[DFT-r2SCAN] Cu6ZnGa2 (C2/m): C11 = 207 GPa, C12 = 130 GPa, C13 = 90.5 GPa, C22 = 182 GPa, C23 = 113 GPa, C33 = 219 GPa
[DFT-r2SCAN] BiTeO4 (Cc): C11 = 146 GPa, C12 = 33.8 GPa, C13 = 80.9 GPa, C22 = 110 GPa, C23 = 64.1 GPa, C33 = 140 GPa
[DFT-r2SCAN] strontium iridium nitride SrIrN (P4_2/mmc): C11 = 396 GPa, C12 = 49.4 GPa, C13 = 49.2 GPa, C33 = 131 GPa, C44 = 35.0 GPa, C66 = 27.9 GPa
[DFT-r2SCAN] intermetallic GdMn12 (Imm2): C11 = 173 GPa, C12 = -2.5 GPa, C13 = 31.8 GPa, C22 = 172 GPa, C23 = 29.8 GPa, C33 = 129 GPa
[r2SCAN+rVV10] (C6H8N2)(C6I2F4) (P-1): C45 = 6.1 GPa, C46 = -2.8 GPa, C56 = -3.3 GPa
[DFT-r2SCAN] Lu2CoGa3 (P-3m1): C11 = 192 GPa, C12 = 66.1 GPa, C13 = 42.6 GPa, C33 = 177 GPa, C44 = 58.9 GPa, C14 = -3.7 GPa
[r2SCAN+rVV10] Y5PSe5 (C2/m): C44 = 29.9 GPa, C55 = 58.4 GPa, C66 = 32.0 GPa, C15 = -19.4 GPa, C25 = 2.0 GPa, C35 = 19.1 GPa
[r2SCAN+rVV10] cesium gold bromide Cs8Au3Br4 (C2/m): C46 = 0.2 GPa
[DFT-r2SCAN] intermetallic La3Pd6Ga2 (Im-3m): C11 = 110 GPa, C12 = 62.3 GPa, C44 = 51.7 GPa
[DFT-r2SCAN] intermetallic YAgAu (Cmcm): C44 = 20.8 GPa, C55 = 20.2 GPa, C66 = 33.0 GPa
[DFT-r2SCAN] Y3ScMg6 (P21/m): C44 = 23.0 GPa, C55 = 20.9 GPa, C66 = 34.0 GPa, C15 = -16.3 GPa, C25 = 17.1 GPa, C35 = 1.8 GPa
[r2SCAN+U] manganese zirconium vanadium oxide MnZrV2O6 (P1): C11 = 303 GPa, C12 = 166 GPa, C13 = 126 GPa, C22 = 305 GPa, C23 = 129 GPa, C33 = 241 GPa